Relaxed structures from a DFT study of Ca on In's site in InAl3As4 (P-43m)

They can include metastable forms and reference structures, such as a clean host or a free molecule. Learned potentials proposed many of the starting structures, and made any amorphous part.

A periodic cell (Al18As24CaIn5, charge +1), relaxed in HSE06:
48
Lattice="-5.7807 -5.7807 5.7807 -5.7807 5.7807 5.7807 -5.7807 0 -11.5614" pbc="T T T"
As -10.07 -1.543 -7.256
As -7.333 1.459 -7.288
Ca -11.559 -5.286 -5.767
Al -8.594 -2.895 -5.81
In -5.776 -0.013 -5.826
Al -8.734 2.901 -5.832
As -7.263 -1.5 -4.267
As -10.068 1.508 -4.291
As -12.996 4.32 -4.337
As -9.781 -4.08 -3.977
Al -2.947 -0.082 -2.98
Al -8.688 0.007 -2.929
Al -11.602 2.887 -2.935
Al -5.792 2.869 -2.905
Al -11.616 -2.877 -2.823
As -7.253 -4.258 -1.472
As -10.053 -1.483 -1.506
As -4.254 -1.545 -1.5
As -13.062 1.448 -1.535
As -7.292 1.484 -1.515
As -10.071 4.218 -1.502
Al -8.666 -2.873 -0.005
In -11.58 -0.007 0.03
In -5.753 -0.005 -0.041
Al -8.667 2.857 -0.002
As -10.084 -4.263 1.453
As -13.084 -1.548 1.489
As -7.28 -1.486 1.502
As -10.047 1.484 1.506
As -4.282 1.45 1.534
As -7.269 4.225 1.496
Al -5.727 -2.885 2.823
Al -2.874 -0.108 2.863
Al -8.65 0.005 2.918
Al -11.543 2.875 2.889
Al -5.742 2.892 2.931
Al -14.388 -0.094 2.971
As -7.543 -4.093 3.992
As -10.077 -1.503 4.253
As -7.275 1.508 4.284
As -4.352 4.329 4.337
Al -8.745 -2.895 5.801
In -11.56 -0.02 5.809
In -5.781 -0.006 5.777
Al -8.611 2.898 5.824
As -7.273 -1.542 7.251
As -10.014 1.458 7.279
Al -8.691 -0.105 8.693

A periodic cell (Al18As24CaIn5, charge +1), relaxed in HSE06:
48
Lattice="-5.7807 -5.7807 5.7807 -5.7807 5.7807 5.7807 -5.7807 0 -11.5614" pbc="T T T"
As -10.069 -1.527 -7.263
As -7.323 1.468 -7.282
Ca -11.563 -5.389 -5.776
Al -8.582 -2.867 -5.831
In -5.778 -0.011 -5.823
Al -8.718 2.895 -5.811
As -7.255 -1.501 -4.271
As -10.062 1.495 -4.286
As -13.031 4.3 -4.307
As -9.789 -4.065 -4
Al -2.961 -0.094 -2.975
Al -14.457 -0.067 -2.873
Al -8.68 -0.003 -2.913
Al -11.586 2.885 -2.928
Al -5.795 2.866 -2.9
Al -11.625 -2.863 -2.813
As -7.26 -4.281 -1.482
As -10.051 -1.496 -1.492
As -4.27 -1.543 -1.49
As -13.046 1.46 -1.524
As -7.295 1.484 -1.517
As -10.069 4.229 -1.503
Al -8.668 -2.902 -0.004
In -11.565 -0.001 0.027
In -5.768 0 -0.035
Al -8.669 2.86 -0.003
As -10.081 -4.283 1.47
As -13.067 -1.542 1.483
As -7.283 -1.498 1.486
As -10.043 1.485 1.513
As -4.293 1.462 1.523
As -7.27 4.234 1.493
Al -5.71 -2.867 2.809
Al -2.884 -0.07 2.87
Al -8.658 -0.005 2.905
Al -11.545 2.869 2.891
Al -5.759 2.889 2.923
Al -14.378 -0.096 2.966
As -7.55 -4.065 3.996
As -10.082 -1.504 4.261
As -7.279 1.494 4.28
As -4.314 4.305 4.303
Al -8.757 -2.866 5.826
In -11.559 -0.013 5.807
In -5.78 0.002 5.777
Al -8.624 2.891 5.806
As -7.27 -1.526 7.259
As -10.019 1.464 7.273

A periodic cell (Al18As24CaIn5, charge +1, net moment 2 μB), relaxed in DD-RSH-CAM:
48
Lattice="-5.7807 -5.7807 5.7807 -5.7807 5.7807 5.7807 -5.7807 0 -11.5614" pbc="T T T"
As -7.322 1.458 -7.29
Al -8.605 -2.872 -5.836
In -5.776 -0.022 -5.82
Al -8.711 2.878 -5.812
As -7.272 -1.507 -4.278
As -10.067 1.493 -4.287
As -9.828 -4.079 -4.04
Al -2.955 -0.095 -2.957
Al -8.687 -0.009 -2.916
Al -11.593 2.872 -2.922
Al -5.798 2.859 -2.9
Al -11.631 -2.872 -2.833
As -7.287 -4.287 -1.502
As -4.284 -1.557 -1.502
As -10.058 -1.508 -1.505
As -13.063 1.455 -1.526
As -7.303 1.479 -1.522
As -10.072 4.22 -1.511
Al -8.68 -2.908 -0.01
In -11.577 -0.017 0.018
In -5.779 -0.013 -0.038
Al -8.68 2.85 -0.008
As -10.075 -4.289 1.48
As -13.077 -1.555 1.486
As -7.3 -1.506 1.485
As -10.06 1.48 1.504
As -4.297 1.457 1.514
As -7.289 4.225 1.491
Al -5.731 -2.874 2.816
Al -14.408 -0.095 2.938
Al -2.898 -0.065 2.87
Al -8.673 -0.008 2.896
Al -11.564 2.861 2.879
Al -5.776 2.875 2.905
As -7.535 -4.08 4.023
As -10.088 -1.508 4.255
As -4.3 -1.526 4.29
As -7.297 1.493 4.271
As -4.294 4.264 4.271
Ca -5.795 -5.489 5.777
Al -8.758 -2.87 5.817
In -11.584 -0.024 5.793
In -5.792 0.003 5.772
Al -8.655 2.873 5.799
As -7.285 -1.525 7.256
As -10.046 1.454 7.272
As -7.291 4.26 7.274
Al -8.685 -0.06 8.676

A periodic cell (Al18As24CaIn5, net moment 1 μB), relaxed in DD-RSH-CAM:
48
Lattice="-5.7807 -5.7807 5.7807 -5.7807 5.7807 5.7807 -5.7807 0 -11.5614" pbc="T T T"
As -7.27 1.479 -7.326
Al -8.665 -2.858 -5.751
In -5.752 0.001 -5.801
Al -8.607 2.819 -5.741
As -7.26 -1.467 -4.281
As -10.079 1.511 -4.265
As -9.994 -4.205 -4.215
Al -11.538 -2.874 -2.886
Al -5.785 -2.874 -2.885
Al -8.671 0.011 -2.897
Al -2.9 0.044 -2.89
Al -11.61 2.9 -2.888
As -7.27 -4.262 -1.482
As -10.053 -1.477 -1.494
As -4.253 -1.509 -1.516
As -13.066 1.504 -1.462
As -7.292 1.523 -1.518
As -10.052 4.267 -1.531
Ca -17.139 -0.099 -0.143
Al -8.67 -2.873 0
In -11.554 0.001 0.021
In -5.78 -0.004 -0.046
Al -8.683 2.893 -0.008
As -10.064 -4.26 1.484
As -13.079 -1.488 1.52
As -7.285 -1.469 1.481
As -10.061 1.523 1.514
As -4.256 1.485 1.472
As -7.317 4.291 1.498
Al -5.849 2.82 2.812
Al -11.564 -2.886 2.881
Al -5.825 -2.872 2.888
Al -14.449 0.039 2.911
Al -8.679 0.007 2.882
Al -2.885 -0.046 2.864
As -4.015 3.997 3.992
As -7.311 -4.246 4.241
As -10.072 -1.489 4.264
As -4.28 -1.515 4.271
As -7.308 1.503 4.291
Al -8.673 -2.889 5.736
In -11.567 -0.007 5.785
In -5.765 0.003 5.758
Al -8.678 2.901 5.819
As -7.271 -1.519 7.259
As -10.092 1.508 7.289
As -7.288 4.258 7.279
Al -8.607 0.059 8.607

A periodic cell (Al18As24CaIn5, charge -1), relaxed in DD-RSH-CAM:
48
Lattice="-5.7807 -5.7807 5.7807 -5.7807 5.7807 5.7807 -5.7807 0 -11.5614" pbc="T T T"
As -10.067 -1.512 -7.271
As -7.269 1.479 -7.314
Ca -11.561 -5.755 -5.777
Al -8.653 -2.874 -5.753
In -5.756 0 -5.819
Al -8.662 2.866 -5.823
As -7.252 -1.47 -4.281
As -10.055 1.514 -4.279
As -9.972 -4.187 -4.193
As -13.128 4.188 -4.211
Al -11.536 -2.872 -2.883
Al -5.778 -2.877 -2.883
Al -14.442 -0.041 -2.89
Al -8.673 0.009 -2.9
Al -2.899 0.035 -2.909
Al -11.594 2.862 -2.876
As -7.27 -4.263 -1.478
As -10.062 -1.467 -1.484
As -4.244 -1.518 -1.517
As -13.075 1.476 -1.473
As -7.287 1.518 -1.522
As -10.041 4.258 -1.529
Al -8.669 -2.864 -0.002
In -11.571 0 0.04
In -5.765 0.002 -0.049
Al -8.67 2.893 -0.002
As -10.07 -4.262 1.473
As -13.094 -1.515 1.509
As -7.274 -1.464 1.475
As -10.054 1.518 1.517
As -4.263 1.477 1.467
As -7.297 4.261 1.52
Al -11.564 -2.877 2.876
Al -5.804 -2.872 2.875
Al -14.44 0.035 2.903
Al -8.666 0.008 2.893
Al -2.9 -0.042 2.885
Al -5.747 2.865 2.869
As -7.364 -4.19 4.188
As -4.217 4.193 4.208
As -10.084 -1.475 4.272
As -7.285 1.515 4.272
Al -8.683 -2.875 5.746
In -11.579 -0.003 5.808
In -5.779 0.002 5.776
Al -8.68 2.864 5.817
As -7.272 -1.51 7.265
As -10.073 1.477 7.308

A periodic cell (Al18As24CaIn5, net moment 1 μB), relaxed in DD-RSH-CAM:
48
Lattice="-5.7807 -5.7807 5.7807 -5.7807 5.7807 5.7807 -5.7807 0 -11.5614" pbc="T T T"
As -7.307 1.46 -7.307
Al -8.604 -2.82 -5.849
In -5.749 0.018 -5.814
Al -8.7 2.873 -5.837
Ca -11.395 -5.614 -5.613
As -7.256 -1.472 -4.281
As -10.076 1.507 -4.298
As -9.773 -3.985 -3.986
Al -8.685 0.021 -2.919
Al -2.883 0.011 -2.896
Al -11.613 2.869 -2.915
Al -5.79 2.88 -2.905
Al -11.645 -2.822 -2.837
As -7.27 -4.26 -1.49
As -10.056 -1.476 -1.5
As -4.264 -1.517 -1.521
As -13.08 1.461 -1.516
As -7.291 1.498 -1.521
As -10.076 4.238 -1.517
Al -8.678 -2.88 0.002
In -11.577 0.007 0.025
In -5.767 -0.001 -0.036
Al -8.67 2.878 -0.009
As -10.059 -4.274 1.489
As -13.081 -1.536 1.476
As -7.288 -1.477 1.47
As -10.055 1.5 1.5
As -4.274 1.493 1.476
As -7.303 4.263 1.498
Al -2.912 -0.053 2.849
Al -5.834 -2.901 2.869
Al -8.672 -0.004 2.888
Al -11.547 2.894 2.881
Al -5.779 2.873 2.871
Al -14.391 -0.066 2.95
As -7.313 -4.264 4.235
As -4.278 4.23 4.235
As -10.086 -1.495 4.255
As -4.312 -1.514 4.258
As -7.296 1.503 4.266
Al -8.69 -2.909 5.718
In -11.563 -0.019 5.799
In -5.794 0 5.763
Al -8.677 2.875 5.791
As -7.31 -1.509 7.238
As -10.076 1.495 7.291
As -7.319 4.229 7.29
Al -8.704 -0.05 8.656

A periodic cell (Al18As24CaIn5, charge +3), relaxed in DD-RSH-CAM:
48
Lattice="-5.7807 -5.7807 5.7807 -5.7807 5.7807 5.7807 -5.7807 0 -11.5614" pbc="T T T"
Al -8.641 -0.072 -8.698
As -10.068 -1.511 -7.258
As -7.3 1.441 -7.27
Ca -11.315 -5.535 -6.014
Al -8.615 -2.857 -5.806
In -5.753 -0.04 -5.766
Al -8.658 2.832 -5.731
As -10.098 1.508 -4.263
As -7.294 -1.492 -4.244
As -9.823 -4.06 -3.994
Al -2.94 -0.095 -2.93
Al -8.704 0.014 -2.908
Al -11.622 2.934 -2.937
Al -5.805 2.855 -2.872
Al -11.633 -2.869 -2.812
As -7.296 -4.251 -1.498
As -10.05 -1.485 -1.495
As -4.278 -1.549 -1.491
As -13.059 1.491 -1.51
As -7.315 1.481 -1.489
As -10.083 4.221 -1.494
Al -8.686 -2.891 0.001
In -11.582 -0.006 0.02
In -5.79 -0.033 -0.034
Al -8.69 2.854 0.007
As -1.413 -1.395 1.409
As -10.07 -4.256 1.508
As -13.07 -1.531 1.512
As -7.333 -1.502 1.53
As -4.282 1.432 1.522
As -10.072 1.494 1.508
As -7.293 4.248 1.488
Al -5.721 -2.848 2.841
Al -8.695 0.012 2.922
Al -5.848 2.821 2.86
Al -11.567 2.879 2.887
Al -14.429 -0.101 2.96
As -7.546 -4.051 4.018
As -4.073 4.05 4.054
As -10.099 -1.499 4.253
As -7.321 1.501 4.304
Al -8.77 -2.874 5.819
In -11.591 -0.02 5.784
In -5.786 0.027 5.771
Al -8.623 2.942 5.832
As -10.065 1.496 7.25
As -7.281 -1.543 7.256
Al -8.634 0.037 8.62

A periodic cell (Al18As24CaIn5, charge +2, net moment 1 μB), relaxed in DD-RSH-CAM:
48
Lattice="-5.7807 -5.7807 5.7807 -5.7807 5.7807 5.7807 -5.7807 0 -11.5614" pbc="T T T"
As -7.325 1.462 -7.291
Ca -11.308 -5.53 -5.91
Al -8.606 -2.837 -5.813
In -5.77 -0.006 -5.789
Al -8.668 2.826 -5.721
As -7.276 -1.486 -4.254
As -10.1 1.491 -4.256
As -9.821 -4.044 -3.993
Al -2.959 -0.071 -2.94
Al -8.691 0.007 -2.896
Al -11.616 2.917 -2.931
Al -5.803 2.865 -2.883
Al -11.636 -2.845 -2.806
As -7.286 -4.262 -1.491
As -10.052 -1.488 -1.485
As -4.281 -1.542 -1.497
As -13.066 1.491 -1.507
As -7.312 1.497 -1.5
As -10.093 4.236 -1.502
Al -8.683 -2.897 0.007
In -11.573 0.007 0.022
In -5.792 -0.02 -0.035
Al -8.697 2.864 -0.001
As -10.079 -4.268 1.495
As -13.07 -1.52 1.505
As -7.308 -1.505 1.508
As -10.06 1.495 1.517
As -4.283 1.452 1.512
As -7.306 4.26 1.484
Al -5.737 -2.864 2.838
Al -2.87 -0.074 2.847
Al -5.866 2.81 2.843
Al -8.687 -0.007 2.903
Al -11.564 2.877 2.889
Al -14.416 -0.087 2.968
As -7.486 -4.124 4.084
As -4.123 4.057 4.082
As -10.085 -1.51 4.261
As -4.284 -1.517 4.284
As -7.323 1.487 4.293
Al -8.75 -2.874 5.816
In -11.578 -0.018 5.782
In -5.782 0.008 5.76
Al -8.637 2.92 5.805
As -7.207 4.347 7.187
As -7.284 -1.524 7.262
As -10.058 1.495 7.255
Al -8.641 0.028 8.623

A periodic cell (Al18As24CaIn5, charge +1), relaxed in DD-RSH-CAM:
48
Lattice="-5.7807 -5.7807 5.7807 -5.7807 5.7807 5.7807 -5.7807 0 -11.5614" pbc="T T T"
As -10.069 -1.543 -7.256
As -7.337 1.459 -7.288
Ca -11.559 -5.276 -5.765
Al -8.594 -2.896 -5.812
In -5.777 -0.012 -5.825
Al -8.737 2.903 -5.833
As -7.265 -1.502 -4.267
As -10.067 1.51 -4.291
As -12.988 4.326 -4.344
As -9.779 -4.08 -3.975
Al -2.946 -0.086 -2.979
Al -8.688 0.006 -2.929
Al -11.603 2.888 -2.937
Al -5.791 2.869 -2.905
Al -11.618 -2.879 -2.824
As -7.258 -4.258 -1.475
As -10.054 -1.486 -1.509
As -4.253 -1.548 -1.499
As -13.062 1.448 -1.538
As -7.292 1.484 -1.516
As -10.072 4.215 -1.502
Al -8.666 -2.872 -0.005
In -11.58 -0.007 0.029
In -5.753 -0.005 -0.04
Al -8.667 2.856 -0.003
As -10.081 -4.262 1.456
As -13.084 -1.55 1.488
As -7.28 -1.489 1.505
As -10.046 1.485 1.507
As -4.281 1.451 1.537
As -7.268 4.223 1.495
Al -5.723 -2.886 2.824
Al -2.872 -0.11 2.862
Al -8.65 0.005 2.919
Al -11.544 2.875 2.89
Al -5.742 2.894 2.933
Al -14.389 -0.099 2.971
As -7.543 -4.093 3.99
As -10.075 -1.505 4.253
As -7.276 1.51 4.284
As -4.36 4.336 4.345
Al -8.744 -2.896 5.802
In -11.56 -0.019 5.807
In -5.781 -0.005 5.777
Al -8.609 2.9 5.825
As -7.274 -1.541 7.252
As -10.011 1.458 7.279
Al -8.693 -0.107 8.695

A periodic cell (Al18As24CaIn5, charge +1), relaxed in DD-RSH-CAM:
48
Lattice="-5.7807 -5.7807 5.7807 -5.7807 5.7807 5.7807 -5.7807 0 -11.5614" pbc="T T T"
As -10.067 -1.531 -7.264
As -7.329 1.47 -7.283
Ca -11.564 -5.367 -5.775
Al -8.583 -2.87 -5.829
In -5.779 -0.01 -5.823
Al -8.721 2.897 -5.81
As -7.257 -1.503 -4.269
As -10.06 1.496 -4.284
As -13.026 4.306 -4.311
As -9.786 -4.066 -3.996
Al -2.959 -0.097 -2.975
Al -14.458 -0.069 -2.873
Al -8.68 -0.004 -2.914
Al -11.585 2.886 -2.93
Al -5.794 2.866 -2.901
Al -11.625 -2.866 -2.814
As -7.262 -4.281 -1.485
As -10.049 -1.499 -1.494
As -4.269 -1.546 -1.491
As -13.048 1.463 -1.528
As -7.297 1.485 -1.519
As -10.068 4.226 -1.503
Al -8.668 -2.902 -0.004
In -11.565 0 0.026
In -5.767 0.001 -0.034
Al -8.669 2.858 -0.003
As -10.077 -4.282 1.473
As -13.068 -1.544 1.484
As -7.285 -1.5 1.488
As -10.041 1.486 1.515
As -4.291 1.464 1.528
As -7.27 4.231 1.493
Al -5.711 -2.871 2.81
Al -2.884 -0.072 2.869
Al -8.658 -0.006 2.906
Al -11.545 2.869 2.891
Al -5.759 2.891 2.925
Al -14.381 -0.1 2.965
As -7.552 -4.066 3.992
As -10.08 -1.507 4.259
As -7.281 1.495 4.278
As -4.319 4.311 4.308
Al -8.756 -2.87 5.824
In -11.558 -0.012 5.807
In -5.78 0.001 5.777
Al -8.621 2.893 5.806
As -7.273 -1.53 7.26
As -10.014 1.466 7.275
